Computed values

The reaction Hf(NEtMe)4 → C12H31HfN4* + H* (by C-H scission; Hf(NEtMe)4 = tetrakis(ethylmethylamido)hafnium) at a full inhibitor layer of aniline (bound by aniline → C6H6N* + ½ H2; 2.0 per nm²), less one molecule per cell, on clean (110) facet of W (1.48 nm² supercell) was studied in r2SCAN+rVV10 (remark: an unconfirmed saddle), where its net Bader charge of the reacting W atom at the TS equals 0.26 e, its net Bader charge of the reacting C atom at the TS equals 0.17 e and its net Bader charge of the reacting H atom at the TS equals -0.15 e.